Task: estimate the rev-vdW-DF2//r2SCAN+rVV10 result for H2 adsorbed on a full inhibitor layer of aniline (bound by aniline → C6H6N* + H*; 1.4 per nm²) on dried a-SiO$_2$ with strained, exposed Si sites and 1.4 free OH/nm² (1.45 nm² cell) (remark: r2SCAN+rVV10 missed its lab check on layers' densities and losses; one patch of a glass that a learned potential made; the slab has a lower form).
Answer: non-dissociative adsorption energy (negative if bound) -0.07 eV

Task: estimate the optB88-vdW//r2SCAN+rVV10 result for trichloro(cyclopentadienyl)hafnium adsorbed on a full inhibitor layer of acetic acid (bound by AcOH + OH* → C2H3O2* + H2O; 6.7 per nm²) on a-HfO$_2$ (6.7 OH/nm²) (1.19 nm² cell) (remark: not checked against measurements; one patch of a glass that a learned potential made).
Answer: non-dissociative adsorption energy (negative if bound) -1.18 eV

Task: estimate the rev-vdW-DF2//r2SCAN+rVV10 result for bis(ethylcyclopentadienyl)ruthenium adsorbed on a full inhibitor layer of p-toluidine (bound by toluidine → C7H8N* + ½ H2; 4.0 per nm²) on bare (111) face of copper (1.48 nm² cell) (remark: not checked against measurements).
Answer: non-dissociative adsorption energy (negative if bound) -0.56 eV

Q: What does rev-vdW-DF2//r2SCAN+rVV10 give for bis(ethylcyclopentadienyl)ruthenium adsorbed on a full inhibitor layer of 3-hexyne (bound by hexyne + H* → C6H11*; 3.1 per nm²), less one molecule per cell, on TiN(111) with θ(O) = 1 at the next N sites and θ(H) = 1/3 on top of the O (1.62 nm² cell) (remark: not checked against measurements)?
A: The non-dissociative adsorption energy (negative if bound) is -0.50 eV.

Q: What does r2SCAN+rVV10 give for WF6 adsorbed on bare (110) face of tungsten (1.13 nm² cell) (remark: a lower, reacted state exists)?
A: The non-dissociative adsorption energy (negative if bound) is -2.19 eV.

Task: estimate the optB88-vdW//r2SCAN+rVV10 result for H2 adsorbed on a full inhibitor layer of CF3COOH (bound by CF3COOH → C2O2F3* + ½ H2; 6.3 per nm²) on bare (0001) face of ruthenium (1.57 nm² cell) (remark: r2SCAN+rVV10 missed its lab check on layers' densities and losses).
Answer: non-dissociative adsorption energy (negative if bound) -0.40 eV